Crystal  System  Functional  Remark  Initial-state chemical shift of the Ga 1s binding energy from its mean in the defect-free film [eV]  Initial-state ΔBE(Ga 1s) vs. the same atom without the defect [eV]
amorphous indium-gallium oxide (1:2 In:Ga)  Ga atom (bonded to 4 O; 3.54 Å from the defect) at interstitial H (charge -1; as a hydroxyl; nearest metals Ga at 2.5 Å, Ga at 2.6 Å, In at 2.9 Å, In at 3.1 Å and Ga at 3.3 Å)  r²SCAN  not checked against measurements; a learned potential made the glass; it may ionize in a larger cell; metals trap two of the electrons, and in HSE06 such forms are almost never as stable as charge +1; without the cell's charged background, about 0.2 eV higher per unit of positive charge; with the core hole its sign may differ  -0.11  0.10
amorphous mixed oxide of indium, gallium and zinc in the atomic proportions 1:4:1  Ga atom (bonded to 4 O; 2.83 Å from the defect) at an O vacancy (charge +2; the missing O was bonded to 1 In, 2 Ga and 1 Zn; nearest metals In at 2.4 Å, Ga at 2.5 Å, Zn at 2.7 Å, Ga at 2.8 Å and Zn at 3.2 Å)  r²SCAN  not checked against measurements; a learned potential made the glass; includes a lasting rearrangement of the glass; without the cell's charged background, about 0.2 eV higher per unit of positive charge; with the core hole its sign may differ  0.18  -0.01